First-principles data

Compound & Symmetry & Theory & Result \\
\hline
BaGa$_{2}$Al$_{2}$ & I4/mmm, tetragonal & r2SCAN meta-GGA & modulus of rigidity (G) 41.6 GPa; Young's modulus 100 GPa; negative ratio of transverse to axial strain 0.21; density 4.89 g/cm^3; bulk modulus (K) 56.8 GPa; universal anisotropy factor A$_{U}$ 0.10 \\
Mg$_{5}$NiO$_{6}$ & C2/m, monoclinic & r²SCAN+U & effective electron mass at 2° to the a direction 24 mₑ; electron effective mass m$_{e}$* along the b direction 27 mₑ \\
Sb2Se & C2/m & r²SCAN+rVV10 & elastic constant C$_{11}$ 73.2 GPa; elastic constant C$_{12}$ 49.6 GPa; elastic constant C$_{13}$ 11.9 GPa; elastic constant C$_{22}$ 82.3 GPa; elastic constant C$_{23}$ 7.4 GPa; elastic constant C$_{33}$ 86.0 GPa \\
Cs$_{5}$SbSe$_{4}$Br$_{2}$ & Amm2, orthorhombic & r²SCAN+rVV10 & NN Sb–Se separation 2.48 Å; NN Cs–Se separation 3.52 Å; NN Cs–Br separation 3.55 Å \\
SrPt2In2 & I4/mmm & r2SCAN meta-GGA & ω$_{p}$ 5.82 eV; RMS Fermi velocity 7.74 ×10⁵ m/s; λ × ρ$_{0}$ 11.9 ×10⁻¹⁶ Ω m²; plasma frequency along the direction where it is lowest 5.46 eV; largest intraband plasma frequency 5.99 eV; resistivity × MFP along the best axis 10.8 ×10⁻¹⁶ Ω m² \\
Na4PtSc3O8 & C2/m & r2SCAN meta-GGA & NN Pt–O separation 2.09 Å; NN Sc–O separation 2.10 Å; NN Na–O separation 2.25 Å \\
Pd$_{5}$AlP & P4/mmm, tetragonal & r2SCAN meta-GGA & DOS at E$_{F}$ 0.13 per eV per atom \\
Cu2GeSe3 & P31m & r2SCAN meta-GGA & normalized first moment of the occupied Se 4p projected density of states about E$_{F}$ -4.18 eV \\
Ga2TeSeS & No. 9 & r²SCAN+rVV10 & valence-band separation E$_{v1}$ − E$_{v2}$ 0.12 eV \\
Ba$_{2}$MnPt$_{3}$Sb$_{4}$ & P$\bar{4}$m2, tetragonal & r²SCAN+rVV10 & average Bader charge of Ba 1.29 e; average Bader charge of Mn 0.67 e; average Bader charge of Pt -1.08 e; average Bader charge of Sb 0.00 e \\
Ca2Pd3GaGe4 & P-4m2 & r2SCAN meta-GGA & electric field gradient V$_{zz}$ at Ca 1.47 ×10²¹ V/m²; Ca-site field-gradient asymmetry parameter 0.28; absolute value of eQV_zz/h at the calcium nucleus 1.45 MHz; highest-frequency Ca NQR line 0.308 MHz; electric field gradient V$_{zz}$ at Ga -3.36 ×10²¹ V/m²; Ga-site field-gradient asymmetry parameter 0.00 \\
NaCuMnCl$_{6}$ & P312, trigonal & r²SCAN+U & atomic volume 23 Å³ per atom \\
K2Ba3Br8 & Cmmm & r²SCAN+rVV10 & conduction-band effective mass 3.70 mₑ \\
MnRb$_2$H$_6$ & Fm-3m & r²SCAN shifted to the HSE06 gap & threshold energy for direct absorption of 10 per micrometer 4.58 eV; coefficient of direct absorption for 589 nm light 0.00 per μm; η$_{max}$ of an ideal 0.5 μm thick solar cell (direct transitions only) 0.0 % \\
InTi$_{5}$S$_{8}$ & C2/m, monoclinic & r2SCAN meta-GGA & mean atoms-in-molecules (AIM) basin volume for In 27.0 Å³; mean atoms-in-molecules (AIM) basin volume for Ti 9.3 Å³; mean atoms-in-molecules (AIM) basin volume for S 23.7 Å³ \\
SrAu$_{2}$P & I$\bar{4}$m2, tetragonal & r2SCAN meta-GGA & interband imaginary permittivity ε″ at 3 eV 23; interband imaginary permittivity ε″ at 5 eV 6.2 \\